{"compound": "amorphous indium gallium zinc oxide with an atomic ratio of In:Ga:Zn = 3:1:2", "system": "In atom (neighbours O at 2.13, 2.16, 2.16, 2.24, 2.27 and 2.28 Å; nearest metal Ga at 2.94 Å; 1.95 Å from the defect) at an O vacancy (charge +2; the missing O was bonded to 2 In, 1 Ga and 1 Zn; nearest metals In at 1.9 Å, Ga at 2.0 Å, In at 2.6 Å, In at 2.9 Å and Zn at 3.2 Å)", "method": "HSE06 ΔSCF on r2SCAN geometries", "remark": "not checked against measurements; a learned potential made the glass; includes a lasting rearrangement of the glass; without the cell's charged background, about 0.2 eV higher per unit of positive charge", "core-level In 3d binding-energy shift (relative to its element's mean in the defect-free film) [eV]": 0.23}
{"compound": "amorphous indium gallium zinc oxide with an atomic ratio of In:Ga:Zn = 4:1:1", "system": "In atom (with a share of the trapped electrons; neighbours O at 2.10, 2.14 and 2.15 Å; nearest metal Zn at 2.63 Å; 2.47 Å from the defect) at interstitial H (charge -1; as a hydroxyl; nearest metals Zn at 2.4 Å, In at 2.5 Å, Zn at 2.7 Å, In at 2.8 Å and In at 3.0 Å)", "method": "HSE06 ΔSCF on r2SCAN geometries", "remark": "not checked against measurements; a learned potential made the glass; it may ionize in a larger cell; metals trap two of the electrons, and in HSE06 such forms are almost never as stable as charge +1; without the cell's charged background, about 0.2 eV higher per unit of positive charge", "core-level In 3d binding-energy shift (relative to its element's mean in the defect-free film) [eV]": -0.69}